When InGaZnO4 in the R3m structure with 25% Y occupancy of the In positions (dopant density 3.1×10²¹ cm⁻³) (crystal with Ga and Zn in separate layers, periodic array of neutral dopants, at the undoped r2SCAN lattice, site symmetry 3m) is calculated with r2SCAN (remark: not checked against measurements), the average first-shell distance around yttrium is 2.257 Å, the distance from Y to its closest neighboring atom is 2.240 Å, the d_max(Y–NN) is 2.275 Å, the displacement Δr of Y relative to the host lattice site is 0.12 Å and the mean radius R1 of the replaced atom's first coordination shell in the dopant-free host is 2.188 Å. We ran r2SCAN on InGaZnO4 (R3m) with Y on 25% of the Ga sites (3.1×10²¹ cm⁻³) (crystal with Ga and Zn in separate layers, periodic array of neutral dopants, at the undoped r2SCAN lattice, site symmetry 3m) (remark: not checked against measurements) and found that its average first-shell distance around yttrium is 2.115 Å, its distance from Y to its closest neighboring atom is 2.077 Å, its d_max(Y–NN) is 2.182 Å, its displacement Δr of Y relative to the host lattice site is 0.08 Å and its mean radius R1 of the replaced atom's first coordination shell in the dopant-free host is 1.932 Å. We ran r2SCAN on heavily Y-doped In2O3 (Ia-3) with 3.12% substitution on the In sublattice (9.5×10²⁰ cm⁻³) (periodic array of neutral dopants, site beside 6 O, at the undoped r2SCAN lattice, site symmetry 2) (remark: not checked against measurements; another form is close in energy, and other methods may prefer it) and found that its average first-shell distance around yttrium is 2.251 Å, its distance from Y to its closest neighboring atom is 2.199 Å, its d_max(Y–NN) is 2.304 Å, its displacement Δr of Y relative to the host lattice site is 0.01 Å, its mean radius R1 of the replaced atom's first coordination shell in the dopant-free host is 2.189 Å and its mean lattice strain Δa/a on cell relaxation is 0.150 %.